Simulation summary

(101)-oriented MgHf4Zn surface (P4/mmm), 12.2 Å thick film by vdW-DF-cx (remark: doubtful: it includes the strain energy of another functional's geometry) → surface energy per unit area 2.1 J/m^2
(10-10)-oriented La2PtAs2 surface (P6_3/mmc), 3.8 Å thick film by DFT (r2SCAN) → surface energy per unit area 1.2 J/m^2